molybdenum (space group No. 229), substitutional Pd on the Mo site at the 1/2⟨111⟩ 71° mixed dislocation, Burgers vector 1/2⟨111⟩, line along ⟨111⟩, glide plane (110), one defect per 8.1 Å of line by DFT (PBEsol) -> distance between Pd and its closest neighboring atom at the core 2.61 angstrom, Löwdin charge on Pd at the dislocation core 0.24 e, distance of the lowest-energy site from the dislocation core centre 2.1 angstrom, ΔV/V (Voronoi) of its most favorable site in the clean core 12.4 %